Calculated properties

PBEsol ΔSCF on r2SCAN+rVV10 geometries predicts that a Cl atom (bonded to Hf of the surface; accepting an H bond from O) of reacted SiCl4 (split into Cl3Si (on Hf and O) and Cl (on Hf)) on monoclinic HfO₂(1̄11) hydroxylated to 2.3 bridged and 2.3 terminal OH groups/nm² (at a coverage of 0.76/nm²) (remark: not checked against measurements; other products may be lower) has a Cl 2p3/2 core-level shift (CLS) from the line of Cl bound to Si in gas-phase SiCl₄ of -3.89 eV.
harmonic transition-state theory on optB88-vdW//rev-vdW-DF2 gives Al(CH₃)₂Cl(a) → Al(CH₃)Cl(a) + CH₃(a) at the Al-terminated Al₃Ta(110) surface (remark: the same calculation in rev-vdW-DF2 missed its lab check on barriers; the saddle has no imaginary mode on a rigid slab) a log10 kf(200 °C) in s⁻¹ of 8.6, a log10 kf(300 °C) in s⁻¹ of 9.4, a log10 kf(400 °C) in s⁻¹ of 10.0, a log10 of the reverse rate constant in s⁻¹ at 300 °C, per site at unit coverages of 9.9 and a log10 of the reaction probability per incident gas molecule at 300 °C of 0.0.